First-principles data

Compound; Space group; Case; Method; Remark; Average in-plane stress (tensile positive) [GPa]
In4N2PSb; P3m1; -2% biaxial strain in the (0001) plane; DFT-HSE06; -; -2.586
AgCu8; I4/mmm; +2.4% biaxial strain in the (001) plane; HSEsol; -; 1.164
O3-NaCoO2; R-3m; +1% biaxial strain in the (0001) plane; DFT-PBEsol; doubtful; 3.744
CoNiTe2O2; P4mm; +2.4% biaxial strain in the (001) plane, other dimensions held; DFT-r2SCAN; doubtful; -1.226
cupric molybdate-III; P-1; -4.5% biaxial strain in the (010) plane; DFT-r2SCAN; not the ground state; -10.60
Pb2SeTe; P4/nmm; +2.4% biaxial strain in the (001) plane; DFT-PBEsol; -; 2.825
CdZn2In2O6; R3m; -3% biaxial strain in the (11-20) plane; DFT-PBEsol; -; -4.646
CaBi2HfO6; R3; -3.6% biaxial strain in the (0001) plane; DFT-PBEsol; -; -8.684